Calculated properties

clean Rh(111) surface, W atom (in Cl2OW; bonded to O and 2 Cl, and to 2 Rh of the surface) of reacted WOCl4 (split into Cl2OW (on Rh) and 2 × Cl (on Rh)), at a coverage of 1.01/nm² by RPBE ΔSCF on r2SCAN+rVV10 geometries (remark: not checked against measurements; other products may be lower; less sure for a transition metal in a compound) → E_B(W 4f7/2) + φ(adsorbate-free surface) − E_B(W 4f7/2 of gaseous WOCl₄, site bonded to O and 4 Cl) -4.71 eV